First-principles data

RPBE//rev-vdW-DF2 predicts that the reaction SiHI2* → SiHI* + I* on Si-terminated TiSi(210) (axes b < c < a) (remark: a bond is so stretched that an adsorbate may be little more than its pieces; no saddle, as the path falls straight to the products) has an energy of the proposed path's top above the adsorbed reactant of 0.07 eV.
RPBE//rev-vdW-DF2 predicts that the conversion of adsorbed Hf(NH)F to adsorbed Hf(HF)N on the Hf/N-terminated HfN(100) surface (remark: probably too high; no saddle, and the path may rise further; a reactant or product has no intact minimum) has an energy of the proposed path's top above the adsorbed reactant of 2.80 eV.
RPBE//rev-vdW-DF2 predicts that the elementary step AlH(CH₃)₂* → AlH(CH₃)* + CH₃* on the Al/Rh termination of RhAl(110) in the presence of 15.8 preadsorbed Rh atoms/nm² (supercell area of 1.01 nm²) (remark: a bond is so stretched that an adsorbate may be little more than its pieces; a pose with a barely broken bond is lower; an adsorbed state may be short-lived; it may split as it lands; the barrier may be far too high, as the top wasn't joined to the reactant; no saddle, as the path falls straight to the products) has an energy of the proposed path's top above the adsorbed reactant of 0.34 eV.
rev-vdW-DF2 predicts that the reaction Al(C2H5)3* → Al(C2H5)2* + C2H5* on Al-terminated θ-CuAl2(001) precovered with 3.3 (Cp) per nm² (supercell area of 1.83 nm²) (remark: this method missed its lab check on clean surfaces' barriers; the surface itself rearranges; the layer rearranges into a higher form than its reference, and a lower one may exist; the search may have missed a lower arrangement of the layer; the barrier may be far too high, as the top wasn't joined to the reactant; getting through the layer probably has a higher barrier; no saddle, as the path falls straight to the products) has an energy of the proposed path's top above the adsorbed reactant of 1.63 eV and an energy of the proposed path's top relative to the gas-phase reactant of 0.62 eV.